DFT results

alpha-Al$_2$O$_3$ [R-3c, No. 167], Ge–Zr defect pair ($\mathrm{Ge_{Al}}$–$\mathrm{Zr_{Al}}$), charge +1, spin 1/2, about C3 symmetry, nucleus: Al with 6 O at 1.83 to 1.98 Å, 3.41 Å from the atom with the most spin, mean of 3 alike by r2SCAN on HSE06 geometries (remark: this charge is never the stable one) → ²⁷Al quadrupolar coupling constant 2.74 MHz, spin-up minus spin-down electron count in the atom's Voronoi cell 0.002 electrons